Computed values

1. Cu (space group Fm-3m, #225), brittle cleavage on a (100) plane containing an interstitial fluorine layer, fluorine sheet concentration 3.92/nm², equivalent to 1 in every 4 primitive planar cells, neutral supercell, split at an interlayer distance of 1.79 Å: PBEsol on rescaled r2SCAN geometries (remark: not checked against measurements) change in the relaxed work of separation per F atom (its segregation energy from the crystal to the new surface, negative if it embrittles) -3.57 eV, relative change in the relaxed work of separation (from the pure crystal's) -61.9 %, relaxed work of separation (both faces together) 1.389 J/m²
2. W–O bond scission in WO2(OH)-OWO2OH, a molecular model of WO3, via acidic hydrolysis with H3O⁺ in water, hydrolytic pathway, 1 M etchant, 2 added explicit waters: PBE0-D3(BJ)/SMD//B3LYP-D4 (remark: this method missed its lab check; in ωB97M-V/SMD it lies below a neighboring minimum, so is no barrier from that side; includes the metal's uptake of water; the metal may hold too few waters; forms with a further bridge, which can be much lower, were left out) Gibbs energy of the transition state relative to the separated reactants (W-O breaks, 25 °C) 31.6 kJ/mol
3. the aqueous cleavage of the Ge-O bond of Ge(OH)F2-OSiH3 (a cluster model of SiGe's oxide) by HF, 3 further explicit waters, etchant at 1 mol/L, associative path: ωB97M-V/SMD//B3LYP-D4 (remark: this method missed its lab check) electronic energy of the fourth transition state relative to the separated reactants (Ge-O breaks) -57.8 kJ/mol, electronic energy of the product complex relative to the separated reactants -73.9 kJ/mol
4. wurtzite AlN (space group P63mc, #186), C_{N}–C_{N} pair, charge +3, spin 1/2, about Cs symmetry, nucleus: Al with 3 N at 1.85 to 1.86 Å and 2 C at 2.05 to 2.30 Å, 2.05 Å from the atom with the most spin: r2SCAN on HSE06 geometries (remark: the isotropic part lacks core polarization) isotropic ²⁷Al hyperfine coupling a 98.3 MHz, axial ²⁷Al hyperfine coupling b (A∥ = a + 2b) 9.01 MHz
5. the gas-phase protolysis TaBr5 + CH3CH(CH3)OH → Ta(CH3CH(CH3)O)Br4 + HBr: r2SCAN-D4//ωB97X-D3(BJ) (remark: the same calculation in ωB97M-V missed its lab check on transition metals' reaction enthalpies) reaction enthalpy at 298 K -47.7 kJ/mol
6. amorphous InGaZnO4 of low density (5.53 g/cm³), In atom (neighbours O at 2.08, 2.13 and 2.26 Å; H at 1.69 Å; nearest metal Ga at 3.37 Å; 1.69 Å from the defect) at an O vacancy with one H 2.7 Å away (charge -1; as H on metal; the missing O was bonded to 2 In and 1 Zn; the metals nearest to the vacant site are Zn at 1.7 Å, In at 1.7 Å, In at 2.3 Å, Zn at 3.2 Å and In at 3.3 Å): HSE06 on r2SCAN geometries (remark: such values missed their lab check, which had only other elements; a learned potential made the glass; metals trap two of the electrons, and in HSE06 such forms are almost never as stable as charge +1) quadrupole coupling C_Q of ¹¹⁵In -623 MHz, field-gradient asymmetry η 0.54
7. tetragonal P42/nmc ZrO2 with Si and Sn substituting 3.12% and 3.12% of the cations, respectively, σ = 0, single SQS configuration, Zr30SiSnO64: r2SCAN+rVV10 (remark: not checked against measurements) mean optical permittivity 5.02
8. amorphous Ga-Zn oxide (Ga:Zn = 1:2), Zn atom (bonded to 3 O and 1 H; to 4 O without the defect; 1.94 Å from the defect) at an O vacancy holding one H (charge -1; as H on metal; the missing O was bonded to 1 Ga and 3 Zn; nearest metals Ga at 1.8 Å, Zn at 2.1 Å, Zn at 2.2 Å, Zn at 2.8 Å and Zn at 3.2 Å): DFT (r2SCAN) (remark: not checked against measurements; a learned potential made the glass; metals trap two of the electrons, and in HSE06 such forms are almost never as stable as charge +1; without the cell's charged background, about 0.2 eV higher per unit of positive charge; with the core hole its sign may differ) initial-state Zn 1s binding-energy shift (relative to its element's mean in the defect-free film) 0.72 eV, initial-state Zn 1s binding-energy shift (relative to the same atom without the defect) 0.81 eV
9. bare (010)-oriented β-Ga2O3 surface, C atom (bonded to 3 H and N; one of 8 alike) of intact adsorbed Hf(NMe2)4, at a coverage of 0.73/nm²: HSE06 ΔSCF on r2SCAN+rVV10 geometries (remark: its lab check passed, but had no case like this; the surface is metastable, as it has a lower form; partly dissociated, with a bond stretched by over 18%; a bond of the surface opens) core-level C 1s binding energy (from the vacuum level of the adsorbate-free surface, calibrated to one measured line) 291.44 eV
10. non-crystalline In-Zn oxide of metal composition In:Zn = 1:2, H atom (neighbours Zn at 1.68 Å (which has 4 O), Zn at 1.73 Å (3 O); nearest O at 2.60 and 2.70 Å) at an O vacancy holding two H (charge 0; as two H on metals; the missing O was bonded to 2 In and 2 Zn; nearest metals In at 2.1 Å, Zn at 2.2 Å, Zn at 2.4 Å, In at 2.8 Å and Zn at 3.0 Å): LAK on r2SCAN geometries (remark: such values missed their lab check, which had only other elements; a learned potential made the glass; includes a lasting rearrangement of the glass) quadrupole coupling C_Q of ²H -0.040 MHz, field-gradient asymmetry η 0.80
11. gas-phase proton-transfer reaction SiH2I2 + CH3C(O)OH → SiHI2OC(CH3)(O) + H2: transition-state theory with Eckart tunneling on PBE0-D3(BJ)//ωB97X-D3(BJ) (remark: the same calculation in ωB97M-V missed its lab check on rates) log10 of the rate constant in cm³ molecule⁻¹ s⁻¹ (100 °C, high-pressure limit) -23.7, log10 of the rate constant in cm³ molecule⁻¹ s⁻¹ (200 °C, high-pressure limit) -22.0, log10 of the rate constant in cm³ molecule⁻¹ s⁻¹ (300 °C, high-pressure limit) -20.8, log10 of the rate constant in cm³ molecule⁻¹ s⁻¹ (400 °C, high-pressure limit) -20.0
12. an O vacancy in amorphous In-Si oxide (In:Si = 5:1): hybrid DFT (HSE06) (remark: a learned potential made the glass; not checked against measurements; the RPA puts such levels lower in energy; leaves out sites that trap nothing; some of its traps are shallow in r2SCAN, and may ionise in a larger cell) standard deviation over sites of the transition level (+2/0) 0.53 eV, standard deviation over sites of the transition level (+2/0, after any downhill hop at each charge) 0.47 eV, standard deviation over sites of the transition level (+2/0, with both charges kept at one site) 0.54 eV
13. amorphous mixed oxide of indium, gallium and zinc in the atomic proportions 3:1:1, O atom (of a hydroxyl; neighbours Ga at 1.93 Å (which has 5 O), Ga at 2.11 Å (6 O), In at 2.62 Å (6 O); H at 0.982 Å; 0.98 Å from the defect) at interstitial H (charge +1; as a hydroxyl; nearest metals Ga at 2.4 Å, In at 2.6 Å, Ga at 2.6 Å, In at 2.9 Å and In at 2.9 Å), 1 eV smearing, energy calibration from the experimental ZnO peak position: LAK with a full core hole on r2SCAN geometries (remark: such values missed their lab check; a learned potential made the glass) onset of the O K-edge absorption (where the cross-section reaches 0.25 Mb) 533.84 eV, centroid of the O K-edge absorption (over 528 to 548 eV) 539.44 eV, peak energy of the O K-edge absorption (1st of 2 peaks) 537.3 eV, peak energy of the O K-edge absorption (2nd of 2 peaks) 543.7 eV
14. α-quartz SiO2, Ga_{Si}–Sn_{Si} pair, charge 0, spin 1/2, about C1 symmetry, nucleus: O with 1 Si at 1.59 Å and 1 Ga at 1.75 Å, 2.78 Å from the atom with the most spin: PBEsol on HSE06 geometries isotropic ¹⁷O hyperfine coupling a -1.74 MHz, axial ¹⁷O hyperfine coupling b (A∥ = a + 2b) -13.1 MHz, quadrupole coupling eQVzz/h of ¹⁷O -4.76 MHz, net spin on the atom (in its Voronoi cell) 0.083 electrons
15. the aqueous reaction HF + H12Si6 (SMILES [SiH2]1[SiH2][SiH2][SiH2][SiH2][SiH2]1) → SiH2F(SiH2SiH2SiH2SiH2SiH3), undissociated molecules at 1 mol/L in pure water, no explicit solvent: ωB97M-V/SMD//B3LYP-D4 (remark: checked against only a few measurements; the continuum hydrates HF too weakly) Gibbs energy of reaction at 25 °C -72.6 kJ/mol, electronic energy of reaction -103.3 kJ/mol
16. hydroxyl-covered monoclinic HfO2(-111) with OH densities of 2.3 nm⁻² (terminal) and 2.3 nm⁻² (bridging), Sb atom (in C4H12N2Sb; bonded to 2 N, and to O of the surface) of the adsorbed product of the step O-H* + Sb(NMe2)3 → O-Sb(NMe2)2* + HNMe2, at a coverage of 0.76/nm²: PBEsol ΔSCF on r2SCAN+rVV10 geometries (remark: not checked against measurements; the product may have lower forms; less sure, as electrons probably drifted into a level that the hole pulls down) core-level Sb 3d5/2 binding-energy shift (relative to Sb bonded to 3 N in gaseous Sb(NMe2)3) 0.52 eV
17. adsorbed PH3 on bare Ni(100), coverage 1.04 per nm², reacted: split into P (on Ni) and 3 × H (on Ni), 3 P-H bonds opened: r2SCAN+rVV10 (remark: this method missed its lab check; other products may be lower) reactive adsorption energy from the gas (negative if exothermic) -3.99 eV
18. Ta5N6 (space group P63/mcm, #193), In_{N}: RPBE on r2SCAN geometries (remark: not checked against measurements) solution energy (against bulk In and N2) 5.58 eV
19. wurtzite GaN (space group P63mc), Mg on Ga's site next to interstitial F, charge -1, spin 1/2, about Cs symmetry, nucleus: Ga with 4 N at 1.94 to 1.95 Å, 4.15 Å from the atom with the most spin, mean of 2 alike: hybrid DFT (HSE06) quadrupole coupling eQVzz/h of ⁶⁹Ga -1.35 MHz, field-gradient asymmetry η 0.61, net spin on the atom (in its Voronoi cell) 0.002 electrons, net p spin on the atom (in its PAW sphere) 0.001 electrons, net d spin on the atom (in its PAW sphere) 0.001 electrons
20. amorphous In-Ga oxide (In:Ga = 2:1), O atom (bonded to 3 In and 1 Ga; to 2 In and 1 Ga without the defect; 2.41 Å from the defect) at an O vacancy (charge +2; the missing O was bonded to 2 In and 2 Ga; nearest metals In at 1.8 Å, Ga at 2.1 Å, In at 2.2 Å, Ga at 2.6 Å and Ga at 3.4 Å): DFT (r2SCAN) (remark: such values missed their lab check; a learned potential made the glass; includes a lasting rearrangement of the glass) quadrupole coupling C_Q of ¹⁷O 4.17 MHz, field-gradient asymmetry η 0.69
21. Pb2ZrTiO6 (space group R3m, #160), Pt_{Ti}: DFT (r2SCAN) (remark: this charge state isn't settled) distance from the Pt atom to its nearest neighbour, O (charge +4) 1.97 Å, displacement of the Pt atom from the lattice site (charge +4) 0.11 Å
22. H-occupied O vacancy in amorphous In-Hf oxide with In:Hf = 5:1: HISS (remark: a learned potential made the glass; not checked against measurements; in r2SCAN it would probably ionise first at some sites) standard deviation over sites of the lowest single-hop barrier (charge +1, from H on metal to a hydroxyl) 0.36 eV, standard deviation over sites of the lowest single-hop barrier (charge +1, H moves among the metals) 0.47 eV
23. TiN (space group Fm-3m, #225), close-packed B-type step (triangular microfacet) on the Ti-terminated (111) surface, (332) vicinal surface, unreconstructed, single-layer step, terrace 13.8 Å, lowest-energy edge termination in PBEsol at midway chemical potentials, lowest-coordinated atom Ti with 3 neighbours, nonstoichiometric with +0.67 N per period w.r.t. bulk and terraces: DFT (PBEsol) (remark: the same calculation in r2SCAN+rVV10 missed its lab check; the unreconstructed terrace may be unstable against steps) step formation energy per period (chemical potentials midway between the pure elements' limits) -517 meV, step formation energy per length (chemical potentials midway between the pure elements' limits) -173.6 meV/Å, step formation energy per period (Ti-rich, at pure Ti's chemical potential) 779 meV, step formation energy per period (N-rich, at pure N's chemical potential) -1813 meV
24. β-Si3N4(10-10) termination carrying 4.5 NH2 + 4.5 NH per nm², O atom (in C5H7O2, which has no bond to the surface; bonded to C; accepting 3 H bonds from N; one of 2 alike) of reacted acetylacetone (enol) (split into C5H7O2 (with no bond to the surface) and H (on N)), at a coverage of 0.76/nm²: HSE06 ΔSCF on r2SCAN+rVV10 geometries (remark: not checked against measurements; other products may be lower) core-level O 1s binding-energy shift (relative to O bonded to C in gaseous Hacac) -2.41 eV
25. IrF on Ir(111) with 23.3 preadsorbed B atoms per nm², surface cell area 1.03 nm²: RPBE//rev-vdW-DF2 (remark: the same calculation in rev-vdW-DF2 missed its lab check on clean surfaces; the surface itself rearranges; the search may have missed a lower arrangement of the layer) formation energy (against Ir(s), HF(g) and H2(g)) -0.66 eV, change in adsorption energy from the clean surface (positive if weaker) -1.36 eV
26. non-crystalline Ga-Zn oxide of metal composition Ga:Zn = 1:5, Zn atom (bonded to 4 O; 3.88 Å from the defect) at an O vacancy (charge 0; the missing O was bonded to 1 Ga and 3 Zn; nearest metals Ga at 1.4 Å, Zn at 1.7 Å, Zn at 2.0 Å, Zn at 2.3 Å and Zn at 3.4 Å): DFT (r2SCAN) (remark: not checked against measurements; a learned potential made the glass; with the core hole its sign may differ) initial-state Zn 1s binding-energy shift (relative to its element's mean in the defect-free film) 0.05 eV, initial-state Zn 1s binding-energy shift (relative to the same atom without the defect) 0.35 eV
27. bare Co(0001), ordered monolayer of the sulfonic acid C6H6O3S (R-SO3H → RSO3* + ½ H2, R = phenyl), 4.76 molecules per nm², 2 per cell: BEEF-vdW on rev-vdW-DF2 geometries (remark: not checked against measurements; uncertain by about 0.2 μB) change in the ferromagnetic slab's spin moment on coating -0.1 μB per molecule
28. bare θ-TaN(0001), ending in Ta, C atom (in C2H6N; bonded to 3 H and N, and to Ta of the surface; one of 2 alike) of reacted SiMe2(NMe2)2 (split into C4H12NSi (on Ta) and C2H6N (on Ta)), at a coverage of 1.12/nm²: r2SCAN on r2SCAN+rVV10 geometries (remark: the surface is metastable, as it has a lower form; other products may be lower) Bader charge of C (ground state) 0.19 e, Bader charge of C (with the core hole, counting its charge) -0.83 e, adsorbate's gain of Bader electrons with the core hole (which overstates the charge transfer) 0.67, range of the initial-state C 1s shifts over the like atoms (highest less lowest) 0.06 eV
29. NbAl3 (space group I4/mmm, #139), TiAl3-type (D022) structure, pulled in tension along [100] under a constant hydrostatic pressure of 4 GPa, other stresses allowed to relax, with stress and strain zeroed at the pressurized state: RPBE true tensile stress (at 1% tensile strain) 2.14 GPa, true tensile stress (at 2.5% tensile strain) 5.29 GPa, true tensile stress (at 5% tensile strain) 10.3 GPa, true tensile stress (at 7.5% tensile strain) 14.8 GPa, true tensile stress (at 10% tensile strain) 18.7 GPa, true tensile stress (at 12.5% tensile strain) 21.6 GPa
30. monoclinic ZrO2 (space group P21/c), Se on O's site, charge +1, spin 1/2, on the O site with 3 Zr at a mean 2.09 Å, about C1 symmetry, nucleus: Zr with 6 O at 2.05 to 2.28 Å and 1 Se at 2.54 Å, 2.54 Å from the atom with the most spin: hybrid DFT (HSE06) (remark: this charge is never the stable one; the isotropic part lacks core polarization) axial ⁹¹Zr hyperfine coupling b (A∥ = a + 2b) -4.86 MHz
31. Rh-substituted PtSi(011) (Si-terminated, one Si → Rh, site depth 1.9 Å), b < a < c setting: RPBE on rescaled rev-vdW-DF2 geometries (remark: the same calculation in rev-vdW-DF2 missed its lab check on pure metals) substitution energy (Rh taken from solid Rh, Si returned to solid Si) 1.35 eV, segregation energy (from the like site 5.1 Å deep, negative if this site is favored) -0.17 eV
32. AlN, layered hexagonal, buckling suppressed by constraint, cation-site dopants Be (16.7%) and Ge (16.7%), σ = 0, single SQS configuration, Al32Be8Ge8N48: DFT (LDA) (remark: not checked against measurements) lattice constant a 3.204 Å, lattice constant c 4.245 Å